Calculated properties

We ran r²SCAN+rVV10 on a wurtzite-phase Al₀.₆₇Sc₀.₃₃N(0001) layer between two platinum (111) contacts held at the same potential (8 cation planes thick, ordered alloy with zigzag chains of the rarer cation, fcc Pt strained to fit the film, abrupt single-domain model, polarized from bottom to top, with one added H atom in the layer of cation plane 2 from the bottom, one per 55 Å², neutral cell, planes counted from the interface that the polarization points away from) (remark: not checked against measurements) and found that its out-of-plane polar displacement of cations relative to anions in cation layer 7 is 0.53 Å and its out-of-plane polar displacement of cations relative to anions in cation layer 8 is 0.58 Å. When a Zn atom (bonded to 4 O at 1.91 to 2.01 Å) in amorphous In-Zn mixed oxide with a molar In-to-Zn ratio of 5:1 (defect-free, quenched sample 5) is calculated with r2SCAN meta-GGA (remark: such values missed their lab check; a learned potential made the glass), the ⁶⁷Zn NQCC (C_Q) is -20.2 MHz and the EFG asymmetry parameter η is 0.68. We ran HSE06 on r²SCAN geometries on a Zn atom (bonded to 4 O; 3.56 Å from the defect) at an O vacancy (charge +2; the missing O was bonded to 4 Zn; nearest metals Zn at 2.2 Å, Zn at 2.2 Å, Zn at 2.3 Å, Zn at 2.6 Å and In at 2.9 Å) in amorphous In-Zn mixed oxide with a molar In-to-Zn ratio of 1:5 (remark: such values missed their lab check; a learned potential made the glass) and found that its ⁶⁷Zn NQCC (C_Q) is -17.2 MHz. When amorphous Co35W65 (melt-quenched, begun with parallel moments, atoms at rest, two spin channels in parallel) is calculated with PBEsol + Kubo-Greenwood (remark: this method missed its lab check on glasses; spin mixing could raise it; not fully relaxed; a learned potential made the glass), the electrical resistivity in the T → 0 limit is 122 μΩ cm. We ran RPBE//r²SCAN+rVV10 on the removal of one surface atom as PdO(g) on Pd(111) + 1.3 O/nm² (adsorbed on the bare surface) (0.79 nm² cell) (remark: not checked against measurements; an upper bound; its electronic state is in doubt; r2SCAN+rVV10's magnetism here may be an artefact) and found that its ΔE_rem (minimum over sites found, any ligands supplied by the surface) is 4.63 eV. When substitutional N on an O site near the amorphous Al₂O₃/amorphous InGaZnO₄ interface (2.7 Å into the amorphous InGaZnO4 from interface 2, at a site bonded to 1 Ga + 2 In + 1 Zn) is calculated with HSE06 hybrid DFT (remark: one site in one model; one charge is only metastable; the glass itself may hold the carrier; includes a wider rearrangement of the stack; this method missed its lab check), the Fermi level above the amorphous InGaZnO₄ VBM at which charge states +1 and 0 have equal formation energy is 2.71 eV, the (+1/0) charge transition level below the CBM of amorphous InGaZnO₄ is -0.08 eV, the Fermi level above the amorphous Al₂O₃ VBM at which charge states +1 and 0 have equal formation energy is 2.60 eV and the (+1/0) charge transition level below the CBM of amorphous Al₂O₃ is 2.83 eV. When F at the O position complexed with Li at the Zn position in InGaZnO₄ in P2/m (with its cations ordered, on the O site with 3 In + 1 Zn neighbours at a mean 2.12 Å, net spin 1 μB at charge +1 and 0 μB at charge 0, in a metastable form at charge +1) is calculated with HISS (remark: from an extrapolated curve; such barriers missed their lab check, and real ones can be far lower), the Marcus activation energy for electron capture by the defect in charge state +1 is 0.78 eV, the ΔEb for hole capture, q = 0 (classical, from potential energy curves along the configuration coordinate) is 0.06 eV and the activation barrier for capture of a hole at charge 0, Marcus model is 0.07 eV. We ran r2SCAN meta-GGA on a Zn atom (neighbours O at 1.91, 1.96, 1.98 and 2.14 Å; nearest metal Ga at 3.17 Å; 2.46 Å from the defect) at interstitial H (charge +1; as a hydroxyl; nearest metals Ga at 2.4 Å, Zn at 2.5 Å, Zn at 2.6 Å, Ga at 2.8 Å and Ga at 3.1 Å) in amorphous Ga-Zn mixed oxide with a molar Ga-to-Zn ratio of 2:1 (remark: such values missed their lab check; a learned potential made the glass) and found that its ⁶⁷Zn NQCC (C_Q) is -22.3 MHz and its EFG asymmetry parameter η is 0.89. When C at the N position complexed with O at the N position in AlN (charge +1, spin 1/2, about C1 symmetry, nucleus: Al with 3 N at 1.88 to 1.90 Å and 1 C at 1.95 Å, 1.95 Å from the atom with the most spin) is calculated with DD-PBE0 on HSE06 geometries, the ²⁷Al nuclear quadrupole coupling constant (NQCC) is 3.46 MHz and the spin-up minus spin-down electron count in the atom's Voronoi cell is 0.006 electrons. When migration of the S interstitial in CoSi in P2₁3 (at the highest saddle for diffusion in three dimensions, S next to 3 Co and 3 Si) is calculated with r2SCAN meta-GGA, the lower local-mode energy ħω_⊥ of sulfur transverse to the path (frozen host) is 54 meV and the higher S vibrational frequency ħω normal to the jump path in a rigid host lattice is 61 meV. When Rh at the As position in monoclinic As₂Se₃ (on the 4e site with 3 Se neighbours at a mean 2.42 Å) is calculated with r²SCAN+rVV10 with HSE06 band edges, the zero-phonon line for hole capture in charge state -1 is 1.43 eV, the Franck-Condon shift dFC for capture of a hole by a center of charge -1 is 0.26 eV, the mean phonon energy ħω for hole capture at q = -1 is 21 meV, the lower bound on the HR factor for hole capture at charge -1 is 12.5, the classical hole capture barrier from the configuration coordinate diagram (initial charge -1) is 1.30 eV and the FWHM at 300 K of the luminescence from hole capture by a centre of charge -1 is 0.28 eV. We ran DD-r²SCAN on a substitutional Ge dopant complexed with a substitutional Zn dopant in Si (net spin 1 μB at charge -1 and 0 μB at charge -2) (remark: the carrier changes its orbital on the way; from an extrapolated curve; such barriers missed their lab check, and real ones can be far lower) and found that its ΔEb for hole capture, q = -2 (classical, from potential energy curves along the configuration coordinate) is 0.77 eV. We ran r2SCAN meta-GGA on an O atom (bonded to 4 Zn; 3.55 Å from the defect) at interstitial H (charge -1; as a hydroxyl; nearest metals Zn at 2.4 Å, Ga at 2.6 Å, Zn at 2.6 Å, Ga at 2.6 Å and Zn at 3.0 Å) in amorphous Ga-Zn mixed oxide with a molar Ga-to-Zn ratio of 1:2 (remark: not checked against measurements; a learned potential made the glass; metals trap two of the electrons, and in HSE06 such forms are almost never as stable as charge +1; without the cell's charged background, about 0.2 eV higher per unit of positive charge; with the core hole its sign may differ) and found that its initial-state ΔBE(O 1s) vs. the O mean in the defect-free film is -0.33 eV and its initial-state oxygen 1s core-electron binding energy minus that of the same atom without the defect is -0.26 eV. We ran DD-PBE0 on HSE06 geometries on Ti at the Si position complexed with O in an interstitial position in 4H-SiC (4H polytype, charge +1, spin 1/2, on the quasi-cubic site of Si, about Cs symmetry, nucleus: Si with 4 C at 1.84 to 1.88 Å, 1.84 Å from the atom with the most spin, mean of 2 alike) and found that its spin-up minus spin-down electron count in the atom's Voronoi cell is 0.004 electrons. When a single Au atom adsorbed on monolayer 1T-ZrS₂ is calculated with transition-state theory on r²SCAN+rVV10 (remark: this method missed its lab check on barriers; may depend on the cell and k-mesh), the surface-diffusion hop rate per path, lowest-barrier direction, 25 °C is 5.4e+07 s⁻¹, the surface-diffusion hop rate per path, lowest-barrier direction, 100 °C is 4.4e+08 s⁻¹, the surface-diffusion hop rate per path, lowest-barrier direction, 250 °C is 4.8e+09 s⁻¹ and the surface-diffusion hop rate per path, lowest-barrier direction, 400 °C is 1.8e+10 s⁻¹. We ran r²SCAN+rVV10//rev-vdW-DF2 on CH3CCH3 adsorbed on Al/Cu-terminated η2-CuAl(001) (axes b < c < a) (remark: the same calculation in rev-vdW-DF2 missed its lab check) and found that its ΔE_form (ref. CH₄(g) and H₂(g)) is 2.51 eV. When a C atom (bonded to 3 H and N; one of 4 alike) of intact adsorbed W(NtBu)2(NMe2)2 on adsorbate-free Ru (0001) facet (coverage 0.63 per nm²) is calculated with RPBE ΔSCF on r²SCAN+rVV10 geometries (remark: its lab check passed, but had no case like this; partly dissociated, with a bond stretched by over 18%; at best metastable, as a reacted form is lower), the C 1s binding energy (referenced to the Fermi level, calibrated to one measured line) is 285.25 eV. When a vacant O site near the interface of orthorhombic-phase HfO₂(100) on amorphous SiO₂ (5.0 Å into the amorphous SiO2 from interface 1, total charge 0, reaction: Si-Si + H2O → Si-OH + H-Si) is calculated with HISS (remark: one path at one site in one model; may include a change elsewhere in the stack; not checked against measurements), the ΔETS vs. neutral site + H₂O(g) is 1.32 eV. When m-ZrO₂ (space group P21/c) with uncompensated oxygen vacancies at 3.12% of oxygen sites (clamped to the polar phase's (001) plane at -2% biaxial strain, in its own lowest orientation, Zr32O62 cell) is calculated with r²SCAN+rVV10 (remark: not checked against measurements), the energy above the polar Pca2_1 film is -20.6 meV per formula unit. When Ni diffusion via vacancies in Ru₂Al₃ in I4/mmm (on Ru's site, paired with a vacancy of Ru) is calculated with r2SCAN meta-GGA, the net Bader charge of the Ni atom in the transition state is -1.60 e, the magnetic moment of Ni at the transition state is 0 μB, the transition-state relaxation volume is 1.2 Å3, the minimum Ni-Al distance at the transition state is 2.47 Å and the minimum Ni-Ru distance at the transition state is 2.96 Å. When an ordered monolayer of the carboxylic acid C7H5F9O2 (R-COOH → RCOO* + ½ H2, R = 1H,1H,2H,2H-perfluorohexyl) on bare Ta(110) (2.61 molecules per nm², 1 per cell) is calculated with BEEF-vdW on rev-vdW-DF2 geometries (remark: not checked against measurements), the Φ_bare is 5.01 eV. We ran HSE06 hybrid DFT on Al on Ga's site next to Zn on Ga's site in β-Ga2O3 in C2/m (charge +1, spin 1, on the Ga site with 4 O at a mean 1.84 Å and the Ga site with 6 O at a mean 2.00 Å, about C1 symmetry, nucleus: Al with 6 O at 1.87 to 1.99 Å, part of the defect, 1.97 Å from the atom with the most spin) and found that its ²⁷Al nuclear quadrupole coupling constant (NQCC) is 3.06 MHz, its EFG asymmetry parameter η is 0.77, its spin-up minus spin-down electron count in the atom's Voronoi cell is -0.006 electrons, its integrated s spin density inside the atomic PAW sphere is -0.002 electrons, its site-projected net spin of p character (PAW sphere) is -0.003 electrons and its d contribution to the site's PAW-sphere spin magnetisation is -0.001 electrons. When a Sb atom (in C6H18BiClSbSi2; bonded to 2 Si and Bi) of the adsorbed product of the step O-BiCl2* + Sb(SiMe3)3 → O-BiCl(Sb(SiMe3)2)* + SiMe3Cl (earlier: BiCl3 binds at O-H and loses Cl as HCl) on α-cristobalite SiO2(101) with 4.9 single silanols per nm² (coverage 0.61 per nm²) is calculated with PBEsol ΔSCF on r²SCAN+rVV10 geometries (remark: not checked against measurements; the product may have lower forms; less sure, as electrons probably drifted into a level that the hole pulls down), the core-level Sb 3d5/2 binding-energy shift (relative to Sb bonded to 3 Si in gaseous Sb(SiMe3)3) is 0.18 eV. When the bond-breaking step Si₃H₈* → SiH₃SiH₂* + SiH₃* on C54-TiSi₂(131) (a < b < c) terminated in Si/Ti is calculated with rev-vdW-DF2 (remark: not checked against measurements; an adsorbate has partly split), the reaction energy for separately adsorbed reactants and products is -1.36 eV.